Relaxed structures from a DFT study of As on Ga's site near the interface of pseudomorphic In0.5Ga0.5As on InP(001)

They can include metastable forms and reference structures, such as a clean host or a free molecule. Learned potentials proposed many of the starting structures, and made any amorphous part.

A periodic cell (As57Ga23In72P40, charge +1, net moment 1 μB), relaxed in r2SCAN:
192
Lattice="11.8138 0 0 0 11.8138 0 0 0 35.5036" pbc="T T T"
As 4.372 1.572 0.766
As 10.279 1.572 0.765
As 1.532 4.336 0.765
As 7.438 4.337 0.765
As 4.372 7.479 0.765
As 10.279 7.479 0.765
As 1.531 10.243 0.765
As 7.439 10.244 0.766
In 5.906 0.002 2.199
In 11.812 0.001 2.198
Ga 2.951 2.955 2.238
Ga 8.858 2.955 2.237
In 5.905 5.909 2.198
In 11.812 5.908 2.198
Ga 2.952 8.862 2.237
Ga 8.859 8.862 2.238
As 1.599 1.46 3.682
As 7.506 1.462 3.682
As 4.301 4.453 3.681
As 10.208 4.453 3.681
As 1.6 7.367 3.681
As 7.506 7.368 3.682
As 4.301 10.36 3.681
As 10.208 10.361 3.682
In 5.903 2.958 5.128
In 11.809 2.957 5.127
In 5.904 8.865 5.128
In 11.812 8.864 5.126
Ga 2.95 0.003 5.16
Ga 8.856 0.006 5.16
Ga 2.951 5.91 5.16
Ga 8.858 5.91 5.16
As 4.312 1.486 6.609
As 10.219 1.488 6.609
As 1.581 4.434 6.607
As 7.489 4.434 6.61
As 4.312 7.395 6.609
As 10.221 7.394 6.606
As 1.583 10.339 6.609
As 7.487 10.344 6.608
In 5.901 0.01 8.084
In 11.81 0.008 8.079
Ga 2.945 2.959 8.067
Ga 8.852 2.959 8.071
In 5.904 5.917 8.08
In 11.81 5.915 8.08
Ga 2.948 8.867 8.07
Ga 8.856 8.871 8.062
As 1.585 1.492 9.54
As 7.498 1.488 9.543
As 4.298 4.438 9.53
As 10.208 4.44 9.535
As 1.586 7.4 9.541
As 7.494 7.412 9.531
As 4.296 10.346 9.54
As 10.212 10.341 9.534
Ga 2.942 0.012 11.007
Ga 8.861 0.001 11.006
In 5.894 2.965 11.005
In 11.797 2.959 11.009
Ga 2.945 5.915 10.999
Ga 8.849 5.927 10.988
In 5.903 8.883 11.01
In 11.806 8.875 11.013
As 7.473 4.479 12.441
As 4.311 1.475 12.465
As 10.183 1.504 12.47
As 1.572 4.453 12.461
As 4.31 7.391 12.457
As 10.215 7.391 12.472
As 1.563 10.368 12.485
As 7.462 10.388 12.479
Ga 8.738 2.943 13.927
Ga 2.954 2.97 13.897
Ga 2.965 8.886 13.906
Ga 8.792 8.851 13.888
In 5.971 0.129 14.021
In 11.806 0.079 13.954
In 5.886 5.913 13.954
In 11.799 5.909 13.965
As 1.631 1.507 15.406
As 4.309 4.396 15.394
As 10.179 4.401 15.367
As 1.652 7.375 15.372
As 7.512 7.386 15.402
As 10.254 10.262 15.361
As 4.328 10.352 15.364
As 7.65 1.445 15.488
In 5.971 2.91 16.802
In 11.812 2.966 16.833
Ga 2.97 5.88 16.85
In 5.886 8.843 16.836
Ga 8.883 5.89 16.86
In 0.073 8.791 16.892
Ga 2.975 11.795 16.856
As 9.67 10.939 17.687
As 4.386 1.413 18.292
As 1.524 4.511 18.325
As 7.411 4.531 18.302
As 4.369 7.294 18.326
As 10.272 7.289 18.334
As 1.537 10.444 18.33
As 10.267 1.424 18.351
As 7.389 10.381 18.388
In 2.964 2.952 19.885
In 8.781 2.989 19.918
In 5.896 5.899 19.943
In 11.812 5.902 19.943
In 2.951 8.867 19.894
In 0.039 0.044 19.988
In 5.877 0.076 19.97
In 8.823 8.785 19.977
P 1.52 1.51 21.43
P 7.38 1.499 21.431
P 4.432 4.404 21.394
P 10.35 4.385 21.385
P 1.473 7.403 21.387
P 4.458 10.307 21.384
P 10.348 10.311 21.384
P 7.356 7.339 21.454
In 0.01 2.946 22.91
In 5.896 2.959 22.919
In 2.951 5.905 22.862
In 8.876 5.865 22.892
In 0.002 8.857 22.898
In 5.907 8.852 22.918
In 2.981 11.796 22.88
In 8.88 11.792 22.875
P 4.433 1.463 24.368
P 10.338 1.463 24.356
P 1.484 4.438 24.356
P 7.39 4.419 24.375
P 4.419 7.37 24.358
P 10.339 7.368 24.351
P 1.488 10.335 24.351
P 7.393 10.338 24.358
In 2.952 2.95 25.84
In 8.865 2.936 25.849
In 0.004 5.904 25.842
In 5.907 5.905 25.841
In 8.865 8.85 25.836
In 2.952 8.853 25.843
In 0.008 11.807 25.836
In 5.916 11.808 25.847
P 1.476 1.472 27.308
P 7.387 1.466 27.319
P 4.432 4.426 27.308
P 10.341 4.426 27.308
P 1.476 7.378 27.313
P 7.384 7.38 27.308
P 4.433 10.332 27.308
P 10.343 10.33 27.303
In 0.002 2.949 28.788
In 5.908 2.95 28.788
In 2.956 5.902 28.791
In 8.862 5.902 28.788
In 0.001 8.857 28.789
In 5.909 8.856 28.788
In 2.956 11.81 28.788
In 8.867 11.803 28.792
P 4.425 1.482 30.259
P 10.334 1.481 30.26
P 1.483 4.418 30.26
P 7.39 4.419 30.259
P 4.426 7.389 30.259
P 10.331 7.388 30.259
P 1.483 10.327 30.259
P 7.391 10.323 30.26
In 0 5.904 31.715
In 5.908 5.904 31.716
In 0.002 11.811 31.716
In 5.908 11.811 31.715
In 2.954 2.95 31.758
In 8.861 2.95 31.756
In 2.954 8.858 31.756
In 8.861 8.856 31.759
P 1.471 1.452 33.212
P 7.377 1.452 33.211
P 4.436 4.453 33.211
P 10.342 4.453 33.211
P 1.47 7.358 33.21
P 7.377 7.358 33.212
P 4.436 10.36 33.211
P 10.343 10.36 33.211
In 2.954 -0.001 34.716
In 8.86 -0.001 34.715
In -0.001 2.953 34.661
In 5.906 2.953 34.661
In 2.953 5.906 34.715
In 8.86 5.906 34.716
In 0 8.86 34.661
In 5.906 8.86 34.661

A periodic cell (As57Ga23In72P40, charge -1, net moment 1 μB), relaxed in r2SCAN:
192
Lattice="11.8138 0 0 0 11.8138 0 0 0 35.5036" pbc="T T T"
As 4.369 1.568 0.761
As 10.277 1.569 0.763
As 1.528 4.335 0.763
As 7.436 4.336 0.761
As 4.371 7.476 0.763
As 10.277 7.474 0.761
As 1.529 10.242 0.762
As 7.435 10.242 0.763
Ga 2.949 2.951 2.236
Ga 8.855 2.954 2.235
In 5.904 5.906 2.202
In 11.808 5.905 2.202
Ga 2.95 8.86 2.236
Ga 8.857 8.857 2.235
In 5.9 11.812 2.2
In 11.811 11.812 2.202
As 1.597 1.459 3.681
As 7.5 1.462 3.673
As 4.3 4.445 3.676
As 10.205 4.447 3.681
As 1.596 7.367 3.675
As 7.505 7.366 3.681
As 10.208 10.35 3.675
As 4.299 10.354 3.681
Ga 8.851 -0.001 5.144
In 5.899 2.953 5.134
In 11.807 2.952 5.135
In 5.902 8.86 5.135
In 11.81 8.859 5.134
Ga 2.948 -0.001 5.163
Ga 2.947 5.907 5.152
Ga 8.854 5.906 5.163
As 4.311 1.478 6.611
As 10.212 1.467 6.594
As 1.583 4.434 6.601
As 7.486 4.429 6.609
As 4.309 7.381 6.601
As 10.22 7.385 6.609
As 1.582 10.335 6.61
As 7.488 10.348 6.598
In 5.901 0.001 8.092
Ga 8.85 2.939 8.059
Ga 2.943 2.959 8.067
In 5.894 5.907 8.087
In 11.811 5.907 8.087
Ga 2.95 8.856 8.068
Ga 8.853 8.875 8.058
In 11.798 11.812 8.082
As 1.574 1.493 9.522
As 7.492 1.487 9.547
As 4.3 4.423 9.54
As 10.215 4.401 9.512
As 1.592 7.393 9.54
As 7.486 7.417 9.512
As 4.305 10.325 9.534
As 10.212 10.327 9.543
Ga 8.846 5.905 10.927
Ga 2.927 0 10.972
In 5.885 2.948 11.034
In 11.805 2.954 11.027
Ga 2.947 5.909 11.008
In 5.904 8.871 11.03
In 11.809 8.858 11.029
Ga 8.852 11.812 11.005
As 7.475 4.503 12.418
As 10.227 7.301 12.415
As 4.271 1.449 12.45
As 10.207 1.474 12.48
As 1.581 4.449 12.479
As 4.309 7.377 12.478
As 1.581 10.366 12.468
As 7.501 10.353 12.485
Ga 2.933 2.941 13.922
Ga 8.858 3.054 13.86
Ga 8.883 8.785 13.852
Ga 2.949 8.879 13.923
In 0.008 0.031 13.983
In 5.891 0.023 13.964
In 5.899 5.914 13.985
In 11.81 5.905 13.992
As 7.418 1.692 15.277
As 10.304 10.161 15.309
As 1.576 1.532 15.449
As 4.286 4.402 15.405
As 10.23 4.39 15.428
As 1.598 7.425 15.413
As 7.504 7.421 15.411
As 4.315 10.307 15.417
As 8.247 11.246 16.248
Ga 2.913 5.878 16.832
Ga 8.854 5.901 16.829
Ga 2.947 11.809 16.834
In 5.901 3.01 16.938
In 11.699 2.851 17.028
In 5.884 8.831 16.956
In 0.041 8.853 16.974
As 10.08 1.196 18.231
As 4.381 1.372 18.324
As 1.508 4.488 18.318
As 4.322 7.238 18.339
As 10.274 7.269 18.344
As 7.486 4.532 18.365
As 1.542 10.479 18.371
As 7.415 10.322 18.474
In 11.746 0.109 19.897
In 2.952 2.945 19.883
In 8.959 2.895 19.851
In 0.009 5.885 19.943
In 5.912 5.9 19.941
In 2.951 8.863 19.891
In 5.906 0.018 19.975
In 8.906 8.808 19.98
P 1.479 1.495 21.404
P 7.398 1.519 21.398
P 4.439 4.396 21.395
P 10.345 4.404 21.411
P 1.471 7.402 21.398
P 7.374 7.371 21.439
P 4.431 10.31 21.411
P 10.383 10.328 21.409
In 2.957 5.9 22.846
In 8.862 11.806 22.842
In 5.912 2.945 22.892
In 0.011 2.953 22.891
In 8.863 5.878 22.879
In 0.01 8.859 22.9
In 5.908 8.857 22.901
In 2.946 11.806 22.86
P 10.336 1.463 24.349
P 4.426 1.463 24.355
P 1.489 4.437 24.358
P 7.386 4.418 24.375
P 4.424 7.368 24.357
P 10.335 7.371 24.359
P 1.486 10.337 24.37
P 7.394 10.343 24.356
In 2.957 2.949 25.826
In 8.866 2.936 25.831
In 0.004 5.903 25.828
In 5.906 5.901 25.831
In 2.958 8.852 25.833
In 8.863 8.856 25.825
In 5.909 11.81 25.826
In 11.811 11.81 25.827
P 1.476 1.473 27.306
P 7.383 1.467 27.312
P 4.431 4.425 27.311
P 10.341 4.424 27.306
P 1.476 7.378 27.312
P 7.383 7.38 27.306
P 4.436 10.332 27.308
P 10.338 10.333 27.309
In 0.001 2.949 28.779
In 5.908 2.948 28.779
In 2.953 5.901 28.783
In 8.861 5.901 28.777
In 0 8.857 28.779
In 5.909 8.856 28.78
In 2.954 11.809 28.778
In 8.86 11.806 28.784
P 4.424 1.481 30.257
P 10.331 1.481 30.257
P 1.481 4.417 30.259
P 7.389 4.418 30.257
P 4.424 7.388 30.258
P 10.33 7.387 30.257
P 1.482 10.326 30.257
P 7.388 10.323 30.261
In 5.906 5.903 31.71
In 11.812 5.903 31.711
In -0.001 11.81 31.71
In 5.905 11.81 31.711
In 2.953 2.949 31.752
In 8.86 2.95 31.751
In 2.953 8.857 31.751
In 8.86 8.855 31.753
P 1.468 1.45 33.208
P 7.376 1.45 33.209
P 4.434 4.451 33.209
P 10.341 4.45 33.208
P 1.469 7.357 33.208
P 7.375 7.356 33.208
P 4.434 10.357 33.208
P 10.342 10.358 33.209
In 5.904 2.951 34.66
In 11.811 2.95 34.66
In 2.951 5.904 34.714
In 8.858 5.903 34.712
In 5.904 8.857 34.66
In 11.812 8.857 34.661
In 2.95 11.811 34.712
In 8.858 11.811 34.714

A periodic cell (As57Ga23In72P40, charge -2), relaxed in r2SCAN:
192
Lattice="11.8138 0 0 0 11.8138 0 0 0 35.5036" pbc="T T T"
As 4.375 1.566 0.761
As 10.282 1.566 0.76
As 1.532 4.335 0.761
As 7.439 4.335 0.759
As 4.375 7.474 0.76
As 10.283 7.471 0.759
As 1.534 10.241 0.759
As 7.439 10.241 0.761
Ga 2.952 2.947 2.235
Ga 8.86 2.95 2.235
In 5.907 5.903 2.203
In 11.812 5.902 2.206
Ga 2.954 8.857 2.236
Ga 8.86 8.852 2.233
In 0.002 11.81 2.201
In 5.906 11.809 2.205
As 1.603 1.454 3.678
As 7.51 1.457 3.673
As 4.304 4.439 3.671
As 10.21 4.438 3.679
As 1.603 7.364 3.674
As 7.511 7.36 3.677
As 4.304 10.347 3.679
As 10.214 10.341 3.667
In 5.902 2.945 5.134
In 11.811 2.943 5.138
Ga 2.952 5.897 5.15
In 5.907 8.851 5.137
In 11.812 8.851 5.135
Ga 8.861 11.799 5.141
Ga 8.858 5.896 5.161
Ga 2.953 11.805 5.162
As 10.226 1.445 6.589
As 4.316 1.467 6.605
As 1.589 4.423 6.596
As 7.489 4.419 6.602
As 4.316 7.366 6.594
As 10.226 7.371 6.602
As 1.586 10.328 6.604
As 7.498 10.335 6.591
Ga 8.853 2.915 8.045
Ga 2.947 2.946 8.069
In 0.002 5.894 8.086
In 5.901 5.895 8.091
Ga 2.953 8.843 8.059
Ga 8.859 8.856 8.059
In 0.004 11.804 8.099
In 5.913 11.805 8.084
As 1.6 1.48 9.54
As 7.496 1.476 9.541
As 4.305 4.407 9.539
As 10.223 4.367 9.488
As 1.599 7.379 9.532
As 7.5 7.391 9.516
As 4.314 10.31 9.51
As 10.22 10.312 9.537
Ga 8.854 5.846 10.919
In 5.89 2.937 11.04
In 11.798 2.932 11.031
Ga 2.949 5.891 11.008
In 0.006 8.847 11.027
In 5.9 8.854 11.011
Ga 2.975 11.797 10.987
Ga 8.861 11.796 11.003
As 7.488 4.455 12.439
As 10.237 7.257 12.373
As 1.609 10.35 12.45
As 4.324 1.424 12.49
As 10.19 1.468 12.474
As 1.578 4.429 12.474
As 4.318 7.36 12.467
As 7.473 10.348 12.457
Ga 8.872 8.757 13.752
Ga 2.942 2.926 13.914
Ga 8.734 2.914 13.936
Ga 2.962 8.861 13.913
In 11.789 11.784 13.934
In 6.014 0.097 14.047
In 0.006 5.904 13.993
In 5.899 5.886 13.972
As 10.249 10.111 15.181
As 1.561 1.486 15.408
As 4.314 4.36 15.402
As 10.182 4.388 15.377
As 1.633 7.403 15.417
As 7.523 7.41 15.37
As 4.328 10.339 15.373
As 7.722 1.38 15.544
In 6 2.88 16.782
Ga 2.981 5.89 16.821
Ga 8.86 5.9 16.834
Ga 2.953 11.808 16.837
In 11.77 2.959 16.91
In 5.921 8.88 16.863
In 11.776 8.869 16.858
As 9.403 11.289 17.399
As 4.371 1.421 18.292
As 1.539 4.535 18.319
As 7.394 4.551 18.307
As 4.369 7.313 18.316
As 10.261 7.295 18.323
As 1.497 10.457 18.306
As 7.367 10.364 18.486
As 10.287 1.556 18.554
In 2.953 2.965 19.871
In 0.001 5.925 19.919
In 5.894 5.938 19.93
In 8.857 8.825 19.935
In 2.942 8.899 19.852
In 0.015 0.049 19.963
In 5.853 0.069 19.959
In 8.811 3.116 19.973
P 1.522 1.511 21.44
P 7.369 1.537 21.415
P 4.433 4.423 21.392
P 1.476 7.431 21.383
P 4.421 10.329 21.409
P 10.35 10.327 21.399
P 10.361 4.486 21.468
P 7.375 7.37 21.456
In 8.864 0.012 22.839
In 2.95 5.925 22.838
In 2.975 0.012 22.889
In 0.017 2.966 22.888
In 5.896 2.975 22.905
In 8.864 5.932 22.929
In 0.004 8.879 22.887
In 5.903 8.869 22.885
P 4.437 1.487 24.389
P 10.334 1.483 24.351
P 7.385 4.437 24.39
P 1.487 4.459 24.362
P 4.419 7.388 24.358
P 10.347 7.415 24.393
P 1.484 10.354 24.371
P 7.386 10.361 24.352
In 5.919 0.01 25.839
In 11.81 0.013 25.825
In 8.864 2.95 25.837
In 2.952 2.973 25.833
In 0.006 5.92 25.836
In 5.901 5.922 25.832
In 2.952 8.866 25.832
In 8.858 8.892 25.835
P 1.474 1.488 27.309
P 7.39 1.479 27.328
P 4.431 4.443 27.32
P 10.341 4.437 27.311
P 1.479 7.392 27.323
P 7.382 7.399 27.309
P 4.434 10.344 27.312
P 10.34 10.357 27.321
In 2.953 0.009 28.777
In 8.866 0.009 28.798
In 0.001 2.962 28.782
In 5.908 2.962 28.782
In 2.955 5.916 28.791
In 8.86 5.917 28.777
In 0 8.871 28.782
In 5.907 8.869 28.783
P 4.425 1.49 30.258
P 10.337 1.495 30.268
P 1.483 4.427 30.262
P 7.392 4.431 30.259
P 4.429 7.399 30.265
P 10.332 7.398 30.258
P 1.484 10.338 30.259
P 7.391 10.334 30.264
In 0.002 0.004 31.717
In 5.906 0.005 31.713
In 5.908 5.91 31.715
In 11.812 5.911 31.712
In 2.953 2.956 31.754
In 8.86 2.961 31.755
In 2.953 8.866 31.754
In 8.86 8.862 31.755
P 1.473 1.455 33.211
P 7.378 1.456 33.208
P 4.436 4.455 33.209
P 10.344 4.457 33.209
P 1.472 7.362 33.208
P 7.379 7.361 33.211
P 4.437 10.363 33.209
P 10.343 10.361 33.209
In 2.954 0 34.715
In 8.859 0 34.715
In -0.001 2.954 34.662
In 5.905 2.953 34.662
In 2.952 5.907 34.715
In 8.86 5.906 34.715
In 0 8.86 34.662
In 5.906 8.861 34.661

A periodic cell (As57Ga23In72P40, charge -2), relaxed in r2SCAN:
192
Lattice="11.8138 0 0 0 11.8138 0 0 0 35.5036" pbc="T T T"
As 4.37 1.572 0.759
As 10.279 1.572 0.76
As 1.529 4.34 0.761
As 7.435 4.343 0.759
As 4.372 7.479 0.761
As 10.278 7.478 0.759
As 1.529 10.248 0.761
As 7.436 10.247 0.76
In 0 0.006 2.205
In 5.904 0.005 2.201
Ga 2.952 2.958 2.236
Ga 8.86 2.963 2.232
In 5.907 5.914 2.206
In 11.812 5.912 2.203
Ga 2.954 8.868 2.235
Ga 8.86 8.865 2.235
As 1.601 1.468 3.679
As 7.506 1.473 3.667
As 4.303 4.451 3.673
As 10.209 4.453 3.677
As 1.601 7.376 3.671
As 7.509 7.376 3.679
As 4.303 10.361 3.678
As 10.21 10.357 3.673
Ga 8.858 0.014 5.14
In 5.907 2.962 5.135
In 11.812 2.962 5.137
Ga 2.954 5.917 5.149
In 0.003 8.869 5.134
In 5.908 8.87 5.138
Ga 2.952 0.008 5.162
Ga 8.861 5.917 5.161
As 4.319 1.485 6.604
As 10.219 1.476 6.591
As 1.588 4.447 6.594
As 7.492 4.441 6.602
As 4.315 7.389 6.597
As 10.229 7.394 6.602
As 1.588 10.345 6.605
As 7.492 10.368 6.59
Ga 8.867 8.899 8.046
In 5.902 0.01 8.1
In 11.806 0.009 8.084
Ga 2.953 2.972 8.059
Ga 8.862 2.958 8.059
In 0.005 5.918 8.091
In 5.905 5.92 8.086
Ga 2.959 8.868 8.069
As 1.591 1.503 9.51
As 7.5 1.501 9.537
As 4.307 4.434 9.532
As 10.22 4.422 9.515
As 1.601 7.407 9.538
As 7.497 7.447 9.488
As 4.305 10.334 9.541
As 10.224 10.337 9.541
Ga 8.868 5.967 10.919
Ga 2.93 0.016 10.988
Ga 8.86 0.017 11.003
In 0.005 2.959 11.011
In 5.9 2.966 11.028
Ga 2.957 5.922 11.008
In 0.015 8.875 11.04
In 5.921 8.881 11.03
As 4.294 1.463 12.449
As 7.482 4.556 12.373
As 10.231 7.356 12.439
As 10.246 1.464 12.458
As 1.587 4.453 12.467
As 4.326 7.383 12.475
As 7.528 10.344 12.473
As 1.578 10.389 12.491
Ga 8.846 3.055 13.753
In 5.928 0.028 13.931
Ga 2.944 2.953 13.913
Ga 2.962 8.887 13.914
Ga 8.986 8.899 13.934
In 0.006 5.925 13.972
In 5.899 5.908 13.993
In 11.704 11.717 14.05
As 7.467 1.699 15.178
As 1.577 1.475 15.374
As 4.273 4.408 15.419
As 10.196 4.401 15.371
As 7.538 7.424 15.376
As 1.59 7.452 15.403
As 4.343 10.326 15.407
As 9.995 10.43 15.546
Ga 2.954 0.007 16.837
Ga 2.928 5.926 16.82
Ga 8.861 5.914 16.833
In 11.721 8.935 16.784
In 5.949 2.945 16.858
In 11.8 2.936 16.866
In 5.95 8.854 16.907
As 8.334 0.515 17.388
As 4.411 1.359 18.306
As 1.539 4.503 18.316
As 7.46 4.52 18.323
As 4.368 7.28 18.319
As 10.327 7.262 18.306
As 1.535 10.396 18.293
As 10.354 1.453 18.492
As 7.432 10.257 18.55
In 2.966 2.916 19.852
In 8.869 2.998 19.939
In 0.015 5.878 19.93
In 5.906 5.89 19.919
In 2.955 8.852 19.871
In 8.911 8.701 19.97
In 0.057 11.749 19.962
In 5.896 11.769 19.961
P 1.488 1.488 21.412
P 7.373 1.492 21.397
P 4.431 4.385 21.384
P 1.475 7.394 21.392
P 4.387 10.306 21.438
P 10.351 10.279 21.414
P 10.349 4.448 21.46
P 7.361 7.33 21.466
In 2.957 5.891 22.839
In 8.857 11.804 22.837
In 0.005 2.947 22.887
In 5.904 2.936 22.887
In 8.858 5.887 22.93
In 0.012 8.841 22.905
In 5.891 8.851 22.887
In 2.937 11.804 22.89
P 7.386 10.333 24.35
P 4.424 1.463 24.372
P 10.334 1.454 24.352
P 1.488 4.428 24.36
P 7.375 4.402 24.391
P 4.42 7.358 24.361
P 10.337 7.38 24.392
P 1.471 10.33 24.387
In 2.954 2.948 25.833
In 8.861 2.923 25.835
In 0.006 5.893 25.834
In 5.899 5.894 25.835
In 2.954 8.843 25.832
In 8.855 8.865 25.836
In 5.91 11.802 25.825
In 11.8 11.804 25.838
P 1.471 1.47 27.312
P 7.379 1.457 27.321
P 4.425 4.422 27.323
P 10.336 4.416 27.309
P 1.474 7.372 27.32
P 7.377 7.376 27.311
P 4.432 10.327 27.309
P 10.328 10.334 27.328
In -0.001 2.947 28.783
In 5.906 2.945 28.782
In 2.952 5.9 28.791
In 8.86 5.899 28.776
In 5.906 8.854 28.782
In 11.811 8.853 28.782
In 2.953 11.807 28.777
In 8.856 11.807 28.798
P 4.421 1.478 30.259
P 10.33 1.483 30.265
P 1.478 4.417 30.264
P 7.388 4.418 30.258
P 4.423 7.389 30.263
P 10.327 7.385 30.259
P 1.48 10.325 30.258
P 7.383 10.322 30.267
In 5.906 5.903 31.712
In 11.81 5.904 31.715
In -0.001 11.81 31.713
In 5.902 11.811 31.716
In 2.952 2.949 31.754
In 8.858 2.953 31.755
In 2.951 8.858 31.754
In 8.859 8.855 31.755
P 1.468 1.451 33.209
P 7.374 1.452 33.209
P 4.433 4.452 33.208
P 10.339 4.452 33.21
P 1.467 7.359 33.209
P 7.374 7.357 33.209
P 4.431 10.358 33.21
P 10.34 10.358 33.208
In 2.951 0.001 34.715
In 8.859 0.001 34.715
In 5.905 2.955 34.662
In 11.812 2.954 34.662
In 2.952 5.908 34.716
In 8.859 5.908 34.715
In 5.905 8.861 34.662
In 11.812 8.861 34.663

A periodic cell (As57Ga23In72P40, charge -1, net moment 1 μB), relaxed in r2SCAN:
192
Lattice="11.8138 0 0 0 11.8138 0 0 0 35.5036" pbc="T T T"
As 4.374 1.571 0.762
As 10.282 1.571 0.762
As 1.533 4.338 0.762
As 7.439 4.34 0.762
As 4.375 7.478 0.762
As 10.281 7.478 0.763
As 1.533 10.245 0.763
As 7.44 10.245 0.762
In 0.002 0.003 2.203
In 5.907 0.003 2.202
Ga 2.954 2.956 2.237
Ga 8.862 2.958 2.235
In 0.001 5.909 2.203
In 5.909 5.91 2.204
Ga 2.956 8.864 2.236
Ga 8.862 8.863 2.237
As 1.604 1.463 3.679
As 7.51 1.467 3.673
As 4.306 4.45 3.677
As 10.212 4.45 3.679
As 1.605 7.371 3.675
As 7.512 7.371 3.679
As 4.306 10.357 3.679
As 10.213 10.357 3.678
In 0.002 2.958 5.134
In 5.909 2.958 5.133
In 0.005 8.864 5.133
In 5.911 8.866 5.134
Ga 2.956 0.004 5.16
Ga 8.861 0.009 5.15
Ga 2.956 5.912 5.154
Ga 8.864 5.913 5.16
As 4.322 1.481 6.604
As 10.225 1.477 6.6
As 1.592 4.438 6.6
As 7.497 4.436 6.604
As 4.321 7.387 6.601
As 10.231 7.39 6.605
As 1.592 10.341 6.606
As 7.497 10.354 6.598
In 5.907 0.005 8.092
In 11.812 0.002 8.085
Ga 2.956 2.961 8.061
Ga 8.862 2.955 8.062
In 0.007 5.912 8.086
In 5.909 5.913 8.085
Ga 2.961 8.864 8.068
Ga 8.869 8.884 8.055
As 1.597 1.493 9.52
As 7.504 1.493 9.535
As 4.311 4.428 9.532
As 10.223 4.419 9.521
As 1.605 7.398 9.534
As 7.503 7.425 9.505
As 4.311 10.332 9.539
As 10.224 10.334 9.541
Ga 8.866 5.94 10.943
Ga 2.942 0.007 10.991
Ga 8.861 0.012 11.003
In 0.004 2.95 11.011
In 5.904 2.958 11.018
Ga 2.96 5.914 11.001
In 0.018 8.867 11.026
In 5.922 8.876 11.023
As 7.49 4.512 12.405
As 10.239 7.35 12.438
As 4.311 1.457 12.456
As 10.251 1.451 12.464
As 1.592 4.444 12.461
As 4.33 7.376 12.467
As 7.533 10.335 12.472
As 1.589 10.372 12.48
Ga 8.871 3.021 13.795
Ga 2.941 2.942 13.906
Ga 2.963 8.873 13.905
Ga 8.985 8.887 13.929
In 5.928 11.811 13.937
In 0.013 5.917 13.964
In 5.908 5.912 13.98
In 11.723 11.704 14.034
As 7.451 1.669 15.232
As 1.579 1.47 15.368
As 4.259 4.427 15.396
As 10.197 4.412 15.377
As 1.593 7.445 15.399
As 7.539 7.423 15.374
As 4.323 10.323 15.404
As 10.023 10.409 15.511
Ga 2.946 0.011 16.841
In 11.812 2.951 16.846
Ga 2.925 5.93 16.827
Ga 8.851 5.916 16.84
In 11.724 8.927 16.78
In 5.892 2.986 16.866
In 5.933 8.853 16.881
As 8.197 0.679 17.532
As 4.394 1.362 18.314
As 1.538 4.508 18.316
As 7.454 4.522 18.327
As 4.371 7.285 18.317
As 10.32 7.27 18.301
As 1.529 10.395 18.287
As 10.361 1.45 18.459
As 7.432 10.292 18.493
In 2.96 2.925 19.862
In 8.874 3.001 19.947
In 0.011 5.89 19.928
In 5.906 5.897 19.924
In 2.946 8.852 19.868
In 8.919 8.738 19.952
In 0.051 11.739 19.963
In 5.88 11.767 19.974
P 1.474 1.492 21.401
P 7.369 1.494 21.396
P 4.43 4.393 21.383
P 1.472 7.398 21.39
P 7.362 7.362 21.439
P 4.381 10.301 21.433
P 10.346 10.29 21.418
P 10.351 4.454 21.45
In 2.954 5.896 22.842
In 8.85 11.812 22.848
In 5.901 2.944 22.889
In 0 2.951 22.893
In 8.851 5.903 22.912
In 0.009 8.844 22.905
In 5.891 8.855 22.893
In 2.931 11.812 22.884
P 4.421 1.467 24.364
P 10.33 1.46 24.352
P 1.486 4.432 24.356
P 7.376 4.415 24.377
P 4.418 7.362 24.357
P 10.333 7.382 24.382
P 1.47 10.335 24.378
P 7.383 10.338 24.351
In 8.859 2.936 25.834
In 2.952 2.951 25.833
In 0.003 5.898 25.833
In 5.899 5.899 25.835
In 2.953 8.849 25.833
In 8.854 8.867 25.837
In 5.905 11.808 25.827
In 11.801 11.809 25.838
P 1.471 1.473 27.309
P 7.378 1.465 27.314
P 4.426 4.426 27.317
P 10.336 4.421 27.307
P 1.474 7.376 27.314
P 7.378 7.379 27.309
P 4.431 10.331 27.308
P 10.33 10.338 27.321
In 5.906 2.948 28.783
In 11.812 2.949 28.783
In 2.951 5.903 28.789
In 8.859 5.902 28.779
In 5.905 8.857 28.783
In 11.811 8.856 28.782
In 2.952 11.809 28.78
In 8.855 11.811 28.794
P 4.422 1.48 30.258
P 10.33 1.484 30.263
P 1.479 4.418 30.262
P 7.389 4.419 30.257
P 4.423 7.39 30.261
P 10.329 7.387 30.258
P 1.481 10.326 30.258
P 7.385 10.324 30.264
In 5.907 5.905 31.713
In 11.812 5.905 31.714
In 0 11.812 31.713
In 5.904 11.812 31.715
In 2.953 2.95 31.754
In 8.859 2.954 31.756
In 2.952 8.86 31.755
In 8.86 8.857 31.755
P 1.47 1.451 33.209
P 7.376 1.452 33.209
P 4.436 4.452 33.208
P 10.342 4.454 33.211
P 1.47 7.359 33.209
P 7.377 7.358 33.21
P 4.434 10.36 33.211
P 10.343 10.359 33.209
In 2.953 0.001 34.716
In 8.861 0 34.715
In 0.001 2.953 34.662
In 5.907 2.954 34.663
In 2.954 5.907 34.715
In 8.861 5.908 34.716
In 0.001 8.861 34.663
In 5.908 8.86 34.662
